Computed values

With r²SCAN, we obtain for an extra Sc atom in hydrogenated amorphous silicon carbonitride (SiCN:H) with 39% H (charge 0, mean over cells' lowest sites) (remark: not checked against measurements; the glass is a bond-switching model) a solution energy relative to bulk Sc of -0.20 eV and an E_sol vs. isolated Sc atom of -4.21 eV.
With r2SCAN+rVV10 on r2SCAN geometries, we obtain for an extra Ir atom in hydrogenated amorphous silicon nitride (SiN:H) with 20% H (charge +2, Fermi level at mid-gap, mean over cells' lowest sites) (remark: not checked against measurements; the glass is a bond-switching model; charge or spin leaves the guest in some cells; the glass settled further in some cells) a solution energy relative to bulk Ir of 4.15 eV and an E_sol vs. isolated Ir atom of -3.43 eV.
Calculations on the O–vacancy complex in cubic Pd (Fm-3m, No. 225) (O coordination: 3 Pd, incl. E_f(vacancy), O source: O2 gas) with RPBE on rescaled r2SCAN geometries (remark: not checked against measurements; run without spin, though r2SCAN would give the crystal moments) yield a heat of solution without zero-point correction of 1.21 eV and a heat of solution with the ZPE correction calculated in r2SCAN of 1.23 eV.
With rev-vdW-DF2 on r2SCAN+rVV10 geometries, we obtain for one NO molecule in hydrogenated amorphous silicon (a-Si:H) containing 10% hydrogen (H12Si108 supercell) (most favorable site in one cell, center to nearest glass atom 2.51 Å before insertion, shortest contact after insertion 2.36 Å for N–H) (remark: not checked against measurements; a learned potential made the glass; the search can miss sites where the gas takes an electron or reacts; for the intact gas, which may also react with the glass) an insertion energy (from the gas phase, negative when bound) of -0.29 eV.
With r²SCAN, we obtain for Li on Ti's site in Ti5Si3 (P63/mcm) (the lowest of the inequivalent sites, rich limits set by the pure elements or spontaneous vacancies, ignoring other compounds) (remark: not checked against measurements) a solution energy of Li under Ti-rich conditions, relative to bulk Li of 1.54 eV and a solution energy of Li under Si-rich conditions, relative to bulk Li of 0.23 eV.
Calculations on one Xe atom in hydrogenated amorphous silicon carbide (SiC:H) with 42% H (modelled as Si40C44H60) (at one cell's lowest site, centred 1.5 Å from the nearest atom of the undisturbed glass, closest contact Xe to H 2.42 Å) with rev-vdW-DF2 on r2SCAN+rVV10 geometries (remark: not checked against measurements; the glass is a bond-switching model) yield an insertion energy (from the gas phase, negative when bound) of 1.24 eV.
With r²SCAN, we obtain for one excess Na atom in hydrogenated a-SiCN at 39 at.% H (charge +1, Fermi level at the gap centre, ⟨lowest-energy site⟩ averaged over the simulation cells) (remark: not checked against measurements; the glass is a bond-switching model; the glass settled further in some cells) a solution energy relative to bulk Na of -0.36 eV and an E_sol vs. isolated Na atom of -1.43 eV.
Calculations on a Zn substitutional on Al (ZnAl) in tetragonal AlTiN2 (I41/amd, No. 141) (alloy with ordered site occupancies) with PBEsol on r2SCAN geometries (remark: not checked against measurements) yield an E_sol(Zn), μ_Zn = E_bulk(Zn), μ_Al = E_bulk(Al) of 2.48 eV.
Calculations on one CO molecule in SiO2 (amorphous, densified) (most stable location in one simulation box, center-to-nearest-atom distance in undisturbed glass: 2.99 Å, shortest O···O contact: 2.91 Å) with r2SCAN on r2SCAN+rVV10 geometries (remark: not checked against measurements; the glass is a bond-switching model) yield an insertion energy (from the gas phase, negative when bound) of -0.06 eV.
With PBEsol on rescaled r2SCAN geometries, we obtain for interstitial N in Zr (P63/mmc) (most stable site, N next to 6 Zr, N taken from N2 gas) (remark: the same calculation in r2SCAN missed its lab check on heats of solution) a heat of solution without zero-point correction of -4.05 eV and a heat of solution with the ZPE correction calculated in r2SCAN of -4.03 eV.
With rev-vdW-DF2 on r2SCAN+rVV10 geometries, we obtain for one CO2 molecule in a-SiBCN containing 8 at.% H (Si28B24N54C8H10 cell) (most favorable site in one cell, center to nearest glass atom 2.78 Å before insertion, shortest contact after insertion 2.20 Å for O–H) (remark: not checked against measurements; the glass is a bond-switching model; for the intact gas, which may also react with the glass) an insertion energy (from the gas phase, negative when bound) of -0.44 eV.
With r²SCAN, we obtain for boron trapped by the silicon vacancy in cubic RuSi (Pm-3m, No. 221) (B coordination: 4 Ru + 1 Si, vacancy E_f included, reference states: α-B (rhombohedral) and pure Si) (remark: not checked against measurements) a heat of solution without zero-point correction of 1.58 eV.